First-principles data

single gas-phase pair of neutral Cu and Ag atoms, lowest-energy state found, with respect to the isolated atoms by scalar-relativistic PBE0 (remark: not checked against measurements) => V(r = 0.7 Å) 608.5 eV, V(r = 0.8 Å) 365.1 eV, V(r = 0.9 Å) 228.3 eV, V(r = 1 Å) 145.0 eV, V(r = 1.1 Å) 92.57 eV, V(r = 1.2 Å) 58.93 eV
clean Si(001)-(2×1) surface, band of the wag of SiH2 bonded to Si (mixed with the wag of H bonded to two Si; one mode per cell) at the reacting site after the step Si2H6(g) → Si2H5* + H* (at the two atoms of one dimer (bare Si and bare Ge)), in-plane cell area of 2.4 nm² by PBEsol (remark: not checked against measurements; the product may have lower forms) => infrared band strength per cell for out-of-plane polarisation 22 km/mol
a-Si₃N₄ surface bearing 4.3 NH₂ groups and 4.3 NH groups per nm², reaction C6H5S* + H* → PhSH at a full inhibitor layer of benzenethiol (bound by PhSH + NH2* → C6H5S* + NH3; 3.4 per nm²), A = 1.16 nm² per cell by transition-state theory on rev-vdW-DF2//r2SCAN+rVV10 (remark: r2SCAN+rVV10 missed its lab check on layers' densities and losses; its edge-sharing tetrahedra may be unusually reactive; one patch of a glass that a learned potential made; the slab has a lower form; with estimated vibrations) => Arrhenius activation energy for desorption of the gaseous product at 250 °C 0.68 eV, log10 k in s⁻¹ for the product desorption step at 250 °C 10.3
gas-phase reaction Ti(N(CH3)2)3Cp → Ti(CH3NCH2)(N(CH3)2)Cp + HN(CH3)2 by transition-state theory on ωB97M(2)//PBE0-D3(BJ) with Lindemann falloff (remark: the same calculation in ωB97M-V missed its lab check on main-group rates; the saddle lies below the separated products) => log10 k(T, p) in s⁻¹ for T = 300 °C, p = 100 Pa, bath gas N₂ 1.2